## BiSb3Te6 (R3m), temperature: 300, bands: hse06
Boltzmann transport at a constant relaxation time (r2SCAN's bands fitted to HSE06's, with spin-orbit coupling) results
intrinsic (undoped) thermoelectric power at 300 K: 135 uV/K